Calculated properties

crystal  case  method  remark  ZPE correction to E_ads (before reaction) [eV]
α-cristobalite SiO2(101) with 4.9 single silanols per nm²  reaction O-GaMe2* + OH → O-GaMe(CH2)* + H2O (hydrogen abstraction by a radical; following O-H* + GaMe3 → O-GaMe2* + CH4; the grafted Ga is bonded to one O and one OH of the surface), 1.63 nm² cell  r2SCAN+rVV10  no other adsorption site was searched  0.09